{"compound": "Ga DB (N_3 back-bonds) with added H, Si3N4 on polar GaN, near-interface", "system": "at a depth of 0.6 Å in GaN, measured from interface 1 between its Ga face (0001) and Si3N4", "method": "HSE06", "remark": "one site in one model; the defect moves or rebonds away from this site; a lower structure may be missing; not checked against measurements", "binding energy (positive if bound) relative to interstitial H 4.9 Å into the GaN (Fermi level at the CBM of GaN) [eV]": 1.99}